Calculated properties

With DFT (r2SCAN), we obtain for (111) cleavage of Al1 Sb1 (space group F-43m, cubic) (cut with steps, periodic cell with sides 8.73 and 8.73 Å and included angle 60°) (remark: not checked against measurements; the clean faces are a reconstruction, which may need heat to form; may depend on the slab's thickness) a work of cleavage into two relaxed surfaces with the energetically most favourable structure found at the r2SCAN level of 1.555 J/m^2.
With ωB97M-V/SMD//B3LYP-D4, we obtain for the aqueous cleavage of the Sc-N bond of Sc(OH)2(H2O)-NHSc(OH)2(H2O) (a cluster model of ScN) by H2O2 (keeping its O-O bond) (3 further explicit waters, etchant at 1 mol/L, a path on which the metal first binds the new group) (remark: this method missed its lab check; the metal has fewer neighbors than in many solids, so may react far more easily than its film; the metal may hold too few waters; ωB97M-V's barriers on metals are below measured ones; forms with a further bridge, which can be much lower, were left out) a gas-phase electronic contribution to the activation free energy at 25 °C of 25.4 kJ mol⁻¹, a continuum solvation contribution to the Gibbs energy of activation at 25 °C of 27.3 kJ mol⁻¹, a contribution of the zero-point energy change to the free energy of activation at 25 °C of -0.7 kJ mol⁻¹ and a −TΔS‡ at 25 °C of 8.9 kJ mol⁻¹.
With HSE06 ΔSCF on r2SCAN geometries, we obtain for a Zn atom (with a share of the trapped electrons; neighbours O at 2.01, 2.02 and 2.05 Å; nearest metal In at 2.70 Å; 1.18 Å from the defect) at an O vacancy (charge 0; the missing O was bonded to 2 In and 1 Zn; nearest metals Zn at 1.2 Å, In at 1.9 Å, In at 2.1 Å, Zn at 3.2 Å and Zn at 3.4 Å) in amorphous oxide of In and Zn in the atomic ratio 1:3 (remark: not checked against measurements; a learned potential made the glass) a XPS chemical shift ΔE_b of the Zn 2p level relative to its mean in the defect-free film of 0.54 eV.
With transition-state theory on HSE06-D3(BJ)//r2SCAN+rVV10, we obtain for the reaction N-H* + TiF4 → N-TiF3* + HF (first ligand exchange) on β-Si₃N₄(0001) slab with 6.0 NH₂ and 6.0 NH surface sites per nm² (computational cell spanning 1.50 nm^2) (remark: r2SCAN+rVV10 missed its lab check on barriers; the products lie above the transition state) a log10(r/s⁻¹) per free site from the gas at 1 Torr and 300 °C of 0.7, a log10(r/s⁻¹) per free site from the gas at 1 Torr and 400 °C of 0.9, a base-10 log of the elementary-step rate constant, in s⁻¹, from the adsorbed initial state at 100 °C of -3.3, a base-10 log of the elementary-step rate constant, in s⁻¹, from the adsorbed initial state at 200 °C of 0.2, a base-10 log of the elementary-step rate constant, in s⁻¹, from the adsorbed initial state at 300 °C of 2.5 and a base-10 log of the elementary-step rate constant, in s⁻¹, from the adsorbed initial state at 400 °C of 4.1.